Simulation summary

Crystal & Space group & System & Theory & Result & lab value \\
\hline
Li4YMg12Al12 & I-43m & - & r2SCAN & density ρ 2.15 g/cm³; energy relative to competing phases 2 meV/atom; E_coh 2.68 eV atom⁻¹; density of states at the Fermi energy 0.32 per eV per atom & - \\
BaCu14O8 & P3121 & - & r²SCAN+U & density ρ 5.94 g/cm³; energy relative to competing phases 35 meV/atom & - \\
As5Te4 & P-3m1 & - & vdW-DF-cx & density ρ 6.53 g/cm³; energy relative to competing phases 54 meV/atom; density of states at the Fermi energy 0.45 per eV per atom & - \\
ordered Ta0.75Nb0.25S2 & Imm2 & - & vdW-DF-cx & density ρ 6.60 g/cm³; energy relative to competing phases 2 meV/atom; density of states at the Fermi energy 0.77 per eV per atom & - \\
ordered K1.5Li0.5BeF4 & P-3m1 & - & r2SCAN & density ρ 2.73 g/cm³; E_coh 4.67 eV atom⁻¹ & - \\
ordered Ta0.5Nb0.5Ni3 & Pmm2 & - & r2SCAN & density ρ 10.82 g/cm³; energy relative to competing phases 2 meV/atom; E_coh 5.60 eV atom⁻¹; density of states at the Fermi energy 0.61 per eV per atom & - \\
SrPrIO6 & P-31c & - & r²SCAN0 & density ρ 5.37 g/cm³; energy relative to competing phases 73 meV/atom & - \\
RuRh3Be16Al4 & Pm & - & r2SCAN & density ρ 4.85 g/cm³; energy relative to competing phases -7 meV/atom; E_coh 4.62 eV atom⁻¹; density of states at the Fermi energy 0.12 per eV per atom & - \\
Si & P42/ncm & - & r2SCAN & density ρ 2.24 g/cm³; E_coh 4.61 eV atom⁻¹ & Si (phase not stated): density = 2.33 g/cm³ (p+ diffused layer), cohesive energy = 4.68 eV per atom (sublimation enthalpy) \\
Ge2SiTe3 & P3m1 & - & r²SCAN+rVV10 & density ρ 5.83 g/cm³; energy relative to competing phases 125 meV/atom; E_coh 3.36 eV atom⁻¹ & - \\
ilmenite-type CaSnO3 & - & - & r2SCAN & density ρ 5.14 g/cm³; energy relative to competing phases 12 meV/atom; E_coh 5.23 eV atom⁻¹ & CaSnO3 (perovskite type, Pnma): density = 5.572 g/cm³ (X-ray cell volume) \\
ordered K0.5Na0.5GaSb4 & Pmn21 & - & r²SCAN+rVV10 & density ρ 5.19 g/cm³; energy relative to competing phases 5 meV/atom; E_coh 2.80 eV atom⁻¹ & - \\
Sc4ZrC2N3 & R-3m & - & r2SCAN & density ρ 4.66 g/cm³; energy relative to competing phases 75 meV/atom; E_coh 6.69 eV atom⁻¹; density of states at the Fermi energy 0.20 per eV per atom & - \\
NpWO6 & Pc & - & r²SCAN+U & density ρ 7.17 g/cm³; energy relative to competing phases 26 meV/atom & - \\
LaTe & P-6m2 & - & PBEsol & density ρ 6.73 g/cm³; density of states at the Fermi energy 0.77 per eV per atom & LaTe (cubic, Fm-3m): density = 6.68 g/cm³ (theoretical density) \\
Cs4NiPdSbP3 & P21/m & - & r2SCAN & density ρ 4.55 g/cm³; energy relative to competing phases 42 meV/atom; E_coh 3.01 eV atom⁻¹ & - \\
RhPdIn2 & P4/mmm & - & r²SCAN+rVV10 & density ρ 10.89 g/cm³; energy relative to competing phases 14 meV/atom; E_coh 4.43 eV atom⁻¹; density of states at the Fermi energy 0.48 per eV per atom & - \\
SeOClF & Pca21 & - & r²SCAN+D4 & density ρ 3.05 g/cm³; energy relative to competing phases 19 meV/atom & - \\
LiMo3N4 & Pc & - & r2SCAN & density ρ 7.51 g/cm³; energy relative to competing phases 25 meV/atom; E_coh 5.41 eV atom⁻¹ & - \\
Si5C4 & I41/amd & spin polarisation off & r2SCAN & density ρ 3.13 g/cm³; E_coh 6.09 eV atom⁻¹; density of states at the Fermi energy 0.101 per eV per atom & - \\
ThTe2O6 & Pbcn & - & r²SCAN+rVV10 & density ρ 7.42 g/cm³; energy relative to competing phases 50 meV/atom; E_coh 5.29 eV atom⁻¹ & ThTe2O6 (cubic): density = 5.95 g/cm³ (X-ray density, powder X-ray diffraction) \\
Fe9AsTe7 & P4mm & - & r2SCAN & density ρ 5.97 g/cm³; energy relative to competing phases 30 meV/atom; E_coh 3.67 eV atom⁻¹ & - \\
InGaAl2Bi3As & Cm & - & r2SCAN & density ρ 6.28 g/cm³; energy relative to competing phases 85 meV/atom; E_coh 2.87 eV atom⁻¹; density of states at the Fermi energy 0.01 per eV per atom & - \\
Y3Mg4In7Sn4N18 & P3 & - & r2SCAN & density ρ 5.87 g/cm³; energy relative to competing phases 60 meV/atom; E_coh 4.28 eV atom⁻¹ & - \\